According to r2SCAN+D4, N incorporated on the C sublattice in BaCF [C2/m, monoclinic] (1 out of 8) has a substitution energy of -1.0 eV.
At the DFT (r2SCAN) level, Hg incorporated on the Au sublattice (4-fold site) in Ba₂PdAu₃Zn₄ [P-4m2, tetragonal] (1 out of 12) shows a substitution energy of 0.7 eV.
According to optPBE-vdW, Se incorporated on the S sublattice (site 1 of 4) in WSnS₂Te₂ [P1, triclinic] (1 out of 8) has a substitution energy of 0.4 eV.
According to r2SCAN+D3(BJ), Sb substituting for Se (site 4 of 6) in ZrSn4S4Se6 [P3m1] (1 in 18) has a substitution energy of 1.9 eV.
According to DFT (r2SCAN), Nb incorporated on the Hf sublattice in HfPdSi [Pnma, orthorhombic] (1 out of 8) has a substitution energy of 0.8 eV.
According to DFT (LDA), Br incorporated on the P sublattice (next to 3 Hf and 3 Zr) in ordered Hf₀.₂₅Zr₀.₇₅Sb₀.₅P₀.₅ [P3m1, trigonal] (1 out of 8) (remark: doubtful: it includes the strain energy of another functional's geometry) has a substitution energy of 2.2 eV.
At the DFT (r2SCAN) level, Pb incorporated on the In sublattice (10-fold site) in BaLa₃In₂ [Pmc2₁, orthorhombic] (1 out of 8) shows a substitution energy of -0.4 eV.
According to DFT (PBEsol), I incorporated on the Se sublattice (5-fold site) in Pd₃Se₄ [P-1, triclinic] (1 out of 20) has a substitution energy of 0.5 eV.
At the MACE-MPA-0+D3(BJ) (machine-learned potential) level, Ag incorporated on the Ca sublattice in B1 CaO (1 out of 27) shows a substitution energy of 5.8 eV.
According to hybrid DFT (HSE06), Ru incorporated on the Y sublattice in YB₆ [Pm-3m, cubic] (1 out of 8) has a substitution energy of 4.6 eV.
According to DFT (r2SCAN), Sb substituting for Hf (site 2 of 2) in Hf2TaSnS8 [P3m1] (1 in 8) (remark: doubtful: it includes the strain energy of another functional's geometry) has a substitution energy of 5.3 eV.
At the DFT (LDA) level, Ge substituting for C (site 1 of 2) in Na2Ca2C3O9 [Amm2] (1 in 6) (remark: doubtful: it includes the strain energy of another functional's geometry) shows a substitution energy of 1.8 eV.
According to DFT (PBEsol), Al substituting for In in InGaSb2 [I-42d] (1 in 8) has a substitution energy of 0.0 eV.
According to DFT (PBEsol), V substituting for Nb (next to 12 Cr, 3 Nb and 1 W) in Nb3WCr8 [P3m1] (1 in 9) has a substitution energy of 0.3 eV.
At the PET-OMat-S (machine-learned potential) level, Bi incorporated on the Ge sublattice in Ge₂SnTe₄ [P-1, triclinic] (1 out of 10) shows a substitution energy of -0.3 eV.
At the DFT (r2SCAN) level, Cu substituting for Ge (4-fold site) in Ge3N4 [I41/amd] (1 in 12) shows a substitution energy of 4.5 eV.
At the DFT (r2SCAN) level, Y incorporated on the W sublattice (6-fold site) in La₂W₂O₉ [P-1, triclinic] (1 out of 4) shows a substitution energy of 4.3 eV.
According to SevenNet-0 (machine-learned potential), N substituting for S (site 1 of 6) in MgCd2S3 [P3m1] (1 in 18) has a substitution energy of 2.8 eV.
According to DFT (r2SCAN), Lu incorporated on the Ba sublattice in NiAs-type BaO (1 out of 18) (remark: doubtful) has a substitution energy of -0.3 eV.
According to rMS-RPBEl, I substituting for Te in Sn2AsTe [R-3m] (1 in 7) (remark: doubtful: it includes the strain energy of another functional's geometry) has a substitution energy of 0.2 eV.
At the DFT (PBEsol) level, Ag incorporated on the Pt sublattice (next to 8 Ni and 4 Pt) in Co₂Pt₅Ni₅ [C2/m, monoclinic] (1 out of 15) shows a substitution energy of 0.7 eV.
According to r2SCAN+D3(BJ), Sn substituting for Al in Cu2GaAlTe4 [I-4] (1 in 4) (remark: doubtful: it includes the strain energy of another functional's geometry) has a substitution energy of 1.6 eV.
At the hybrid DFT (HSE06) level, S substituting for O (3-fold site) in LiAlSi2O6 [C222] (1 in 18) (remark: doubtful: it includes the strain energy of another functional's geometry) shows a substitution energy of 4.1 eV.
According to PET-MAD-S 1.6 (machine-learned potential), Zr incorporated on the Hf sublattice in HfNi₂Cu [I4/mmm, tetragonal] (1 out of 8) has a substitution energy of 0.3 eV.